## Ti2NiGe2 (space group C2/m)
r²SCAN results
n(Ti 3d) per atom summed over filled states: 3.0
occupied Ti 3d band centre relative to EF: -1.84 eV
n(Ni 3d) per atom summed over filled states: 8.9
occupied Ni 3d band centre relative to EF: -2.53 eV
n(Ge 4s) per atom summed over filled states: 1.4
occupied Ge 4s band centre relative to EF: -9.56 eV

## Ca2PI (space group R-3m)
r2SCAN+rVV10 results
n(P 3p) per atom summed over filled states: 5.0
VBM-referenced center of mass of the occupied P 3p partial DOS: -0.74 eV
n(I 5p) per atom summed over filled states: 5.7
VBM-referenced center of mass of the occupied I 5p partial DOS: -3.57 eV

## RbTl3U2Te6 (space group C2/m, no. 12)
r2SCAN+rVV10 results
n(U 5f) per atom summed over filled states: 2.9
VBM-referenced center of mass of the occupied U 5f partial DOS: -0.62 eV
n(Te 5s) per atom summed over filled states: 1.7
VBM-referenced center of mass of the occupied Te 5s partial DOS: -10.43 eV
n(Te 5p) per atom summed over filled states: 4.4
VBM-referenced center of mass of the occupied Te 5p partial DOS: -1.91 eV

## Sc5N4 (space group R-3m, no. 166)
r²SCAN results
n(Sc 3d) per atom summed over filled states: 1.5
occupied Sc 3d band centre relative to EF: -3.46 eV
n(N 2p) per atom summed over filled states: 4.2
occupied N 2p band centre relative to EF: -4.17 eV

## La2Al3Ge (space group P-6m2, no. 187)
r²SCAN results
n(La 5d) per atom summed over filled states: 2.2
occupied La 5d band centre relative to EF: -1.64 eV
n(La 4f) per atom summed over filled states: 0.1
occupied La 4f band centre relative to EF: -1.51 eV
n(Al 3p) per atom summed over filled states: 2.2
occupied Al 3p band centre relative to EF: -2.26 eV

## RbLi2Au2Sb2 (space group R-3m, no. 166)
r2SCAN+rVV10 results
n(Sb 5p) per atom summed over filled states: 4.1
occupied Sb 5p band centre relative to EF: -2.23 eV

## SrIn (space group I4/mmm)
r²SCAN results
n(In 5s) per atom summed over filled states: 1.5
occupied In 5s band centre relative to EF: -5.15 eV
n(In 5p) per atom summed over filled states: 2.7
occupied In 5p band centre relative to EF: -1.34 eV

## Cu3Co(OH)6Cl2 (space group C2/m)
r2SCAN+U results
n(Cu 3d) per atom summed over filled states: 9.2
VBM-referenced center of mass of the occupied Cu 3d partial DOS: -3.47 eV
n(Co 3d) per atom summed over filled states: 7.2
VBM-referenced center of mass of the occupied Co 3d partial DOS: -2.12 eV
n(O 2p) per atom summed over filled states: 5.1
VBM-referenced center of mass of the occupied O 2p partial DOS: -3.95 eV

## ZrTi3Ge2 (space group I4mm)
r²SCAN results
n(Ge 4p) per atom summed over filled states: 3.2
occupied Ge 4p band centre relative to EF: -2.85 eV

## Rb4SrNp3O12 (space group Im-3m)
r2SCAN+U results
n(O 2p) per atom summed over filled states: 4.7
VBM-referenced center of mass of the occupied O 2p partial DOS: -1.91 eV

## Ba2InGaS5 (space group Cmc21, no. 36)
r2SCAN+rVV10 results
n(Ba 5p) per atom summed over filled states: 6.0
VBM-referenced center of mass of the occupied Ba 5p partial DOS: -11.63 eV
n(In 5s) per atom summed over filled states: 0.9
VBM-referenced center of mass of the occupied In 5s partial DOS: -5.56 eV
n(In 5p) per atom summed over filled states: 1.6
n(Ga 4s) per atom summed over filled states: 1.0

## LiTl2CmCl6 (space group P-1, no. 2)
r2SCAN+rVV10 results
n(Cl 3p) per atom summed over filled states: 5.5
VBM-referenced center of mass of the occupied Cl 3p partial DOS: -1.59 eV

## CaSi2B2O8 (space group P-1)
r²SCAN results
n(Si 3p) per atom summed over filled states: 0.9
VBM-referenced center of mass of the occupied Si 3p partial DOS: -5.79 eV
n(B 2p) per atom summed over filled states: 1.1
VBM-referenced center of mass of the occupied B 2p partial DOS: -5.75 eV
n(O 2p) per atom summed over filled states: 5.0
VBM-referenced center of mass of the occupied O 2p partial DOS: -3.44 eV

## BiMn(AsO4)2 (space group I-4m2, no. 119)
r2SCAN+U results
n(As 4s) per atom summed over filled states: 0.5
occupied As 4s band centre relative to EF: -8.95 eV
n(As 4p) per atom summed over filled states: 1.2
occupied As 4p band centre relative to EF: -5.17 eV
n(O 2p) per atom summed over filled states: 5.0
occupied O 2p band centre relative to EF: -3.01 eV

## Ti2CrMnIr2Al2 (space group P-4m2, no. 115)
r²SCAN results
n(Ti 3d) per atom summed over filled states: 2.9
VBM-referenced center of mass of the occupied Ti 3d partial DOS: -2.74 eV
n(Cr 3d) per atom summed over filled states: 5.0
VBM-referenced center of mass of the occupied Cr 3d partial DOS: -2.76 eV
n(Mn 3d) per atom summed over filled states: 6.1
VBM-referenced center of mass of the occupied Mn 3d partial DOS: -1.27 eV

## C2H10Cl2N2O (space group P21/c, no. 14)
r2SCAN+rVV10 results
n(N 2p) per atom summed over filled states: 3.5
VBM-referenced center of mass of the occupied N 2p partial DOS: -7.89 eV
n(Cl 3p) per atom summed over filled states: 5.7
VBM-referenced center of mass of the occupied Cl 3p partial DOS: -0.70 eV

## MgPd8Sb2 (space group Immm)
r²SCAN results
n(Pd 4d) per atom summed over filled states: 9.4
occupied Pd 4d band centre relative to EF: -2.97 eV
n(Sb 5s) per atom summed over filled states: 1.5
occupied Sb 5s band centre relative to EF: -10.40 eV
n(Sb 5p) per atom summed over filled states: 3.2
occupied Sb 5p band centre relative to EF: -4.64 eV

## NiGeTe (space group P21/c)
r²SCAN results
n(Te 5s) per atom summed over filled states: 1.8
occupied Te 5s band centre relative to EF: -11.94 eV
n(Te 5p) per atom summed over filled states: 4.2
occupied Te 5p band centre relative to EF: -3.76 eV

## Ag2Cr3NbS8 (space group P2/m, no. 10)
r²SCAN results
n(Ag 4d) per atom summed over filled states: 9.8
VBM-referenced center of mass of the occupied Ag 4d partial DOS: -3.68 eV
n(Cr 3d) per atom summed over filled states: 4.7
VBM-referenced center of mass of the occupied Cr 3d partial DOS: -2.41 eV
n(Nb 4d) per atom summed over filled states: 3.7
n(S 3p) per atom summed over filled states: 4.6

## Sc8P3Te4Se (space group R-3m, no. 166)
r²SCAN results
n(Sc 3d) per atom summed over filled states: 1.9
occupied Sc 3d band centre relative to EF: -2.93 eV
n(P 3p) per atom summed over filled states: 4.1
occupied P 3p band centre relative to EF: -3.62 eV
n(Te 5s) per atom summed over filled states: 1.7
occupied Te 5s band centre relative to EF: -12.29 eV

## anti-Ruddlesden-Popper Na4OI2
r²SCAN results
n(O 2p) per atom summed over filled states: 5.4
VBM-referenced center of mass of the occupied O 2p partial DOS: -0.20 eV
n(I 5p) per atom summed over filled states: 5.7
VBM-referenced center of mass of the occupied I 5p partial DOS: -2.49 eV

## BaNpTiO6 (space group P-31c)
r2SCAN+U results
n(Ti 3d) per atom summed over filled states: 1.9
VBM-referenced center of mass of the occupied Ti 3d partial DOS: -3.13 eV
n(O 2p) per atom summed over filled states: 4.7
VBM-referenced center of mass of the occupied O 2p partial DOS: -2.38 eV

## EuGdH4 (space group P4/mmm)
r²SCAN results
n(Gd 4f) per atom summed over filled states: 7.0
occupied Gd 4f band centre relative to EF: -5.74 eV
n(H 1s) per atom summed over filled states: 1.1
occupied H 1s band centre relative to EF: -4.45 eV

## Ba5Sb2O9(O2) (space group C2/c, no. 15)
r²SCAN results
n(Ba 5p) per atom summed over filled states: 5.9
VBM-referenced center of mass of the occupied Ba 5p partial DOS: -11.40 eV
n(Sb 5s) per atom summed over filled states: 0.7
VBM-referenced center of mass of the occupied Sb 5s partial DOS: -7.91 eV
n(Sb 5p) per atom summed over filled states: 1.1
VBM-referenced center of mass of the occupied Sb 5p partial DOS: -4.64 eV